| formula | space group | case | functional | remark | result |
|---|---|---|---|---|---|
| InBN₂ | R3m, No. 160 | - | PBE | - | hole mass (harmonic mean over directions) 0.307 m_e |
| Cd2MnS2Se | P3m1 | on the lattice of Cd2ZnS2Se | PBE | - | largest spin moment on one atom 4.323 μB |
| NaBeSb | P6₃/mmc, No. 194 | (0001) plane strained biaxially by -0.8% | PBEsol | - | strain normal to the (0001) plane 0.402 % |
| Hf₂VCN₂ | Imm2, No. 44 | (010) plane strained biaxially by -3% | rSCAN | not the ground state; doubtful | density of states within about 0.2 eV of the Fermi level 0.467 states/eV per atom |
| GaAlN₂ | R3m, No. 160 | - | PBEsol | without LO-TO splitting | highest zone-center phonon frequency 707 cm-1 |
| VOBr | - | sheet, on the lattice of TiOBr | PBEsol | - | density of states within about 0.2 eV of the Fermi level 0.884 states/eV per atom; spin polarisation near the Fermi level 99.55 % |
| Hf₆C₅ | C2/m, No. 12 | (001) plane strained biaxially by +1.6% | PBEsol | - | longest distance from Hf to its first shell of neighbours 2.361 Å; strain normal to the (001) plane -0.841 % |
| Ga₂Al₃As₄Sb | R3m, No. 160 | - | PBEsol | - | volume 24 Å³/atom |